First-principles data

## tetragonal AgI (space group P4/nmm), 2D sheet, 1 ML
r²SCAN+rVV10 results
electron affinity χ: 3.5 eV

## Si<sub>2</sub>GeSn (space group P3m1), arsenic substitutional on germanium (As<sub>Ge</sub>) (next to 1 Si and 3 Sn), 1/8 substitution
optB86b-vdW results
remark: doubtful: it includes the strain energy of another functional's geometry
substitutional energy: 0.1 eV

## cubic SrF<sub>2</sub> (space group Fm-3m), (111) surface plane, 16.6 Å thin film
HSE06@PBE results
theoretical band gap E<sub>g</sub>: 8.5 eV

## Ag<sub>4</sub>Cu<sub>3</sub>Al (space group Pmm2), cadmium substitutional on silver (Cd<sub>Ag</sub>) (next to 10 Ag and 2 Cu), 25% Cd doping
GGA-PBEsol results
a: 2.857 Å
lattice constant b: 8.819 Å
unit-cell parameter c: 4.727 Å
average of the 12 shortest interatomic distances from the doping site: 2.825 Å
volume change per atom: 2.536 %

## LiZrNbCu (space group Pmm2), neutral Zr-on-Li antisite (next to 2 Cu, 2 Li, 6 Nb and 1 Zr), 32-atom cell
r²SCAN results
density of states N(E) averaged over approximately E<sub>F</sub> ± 0.4 eV: 0.801 states/eV per atom

## Hg<sub>5</sub>Se<sub>4</sub>Te (space group I-4m2), (100) surface plane, 6.6 Å thin film
GGA-PBEsol results
electron affinity χ: 4.6 eV

## CoGe, thin film exposing the (100) face, around 11 Å in thickness
GGA-PBEsol results
a: 3.711 Å
lattice constant b: 4.864 Å
average nearest-neighbor distance ⟨d<sub>NN</sub>⟩: 2.341 Å
distance between the outermost atomic planes: 10.05 Å

## Li<sub>2</sub>Zn<sub>2</sub>PAs (space group R3m), (11-20) surface plane, 8.3 Å thin film
DFT-LDA results
ionization energy: 4.3 eV

## MgSe<sub>2</sub>O<sub>5</sub> (space group Pbcn), neutral vacant magnesium site (Va<sub>Mg</sub>), 32-atom simulation cell, with respect to the elemental phases
GGA-PBEsol results
defect formation enthalpy ΔH<sub>f</sub>: 8.3 eV

## BaCO3 (space group R3m), (11-20) surface, 8.1 Å film
GGA-PBE results
ionization energy: 5.0 eV

## Cu2O (space group Pn-3m), (111) surface, 12.5 Å film
GGA-PBE results
theoretical direct band gap: 0.435 eV
experimental value: bulk Cu2O (Pn-3m): band gap 2.2 eV (direct)

## Cu<sub>2</sub>InScO<sub>4</sub> (space group P-3m1), (11-20) surface plane, 8.1 Å thin film
GGA-PBEsol results
electron affinity χ: 3.9 eV